According to RPBE//r2SCAN+rVV10, the etch step (*O)3Si(OH) + HF(g) + HF(g) → (*O)3SiF + HF(g) + H2O(g) (HF replacing OH, with a second HF as the proton's relay) on α-cristobalite SiO2(101) with 4.9 single silanols per nm² (1.63 nm² cell) (remark: not checked against measurements) has an E_coads of both molecules before reaction (negative if bound) of -0.68 eV, an overall reaction energy, separated reactants to separated products of -0.43 eV, a reaction energy from the separated reactants to the adsorbed products, before desorption of -1.15 eV and a total desorption energy of both gaseous products of 0.72 eV.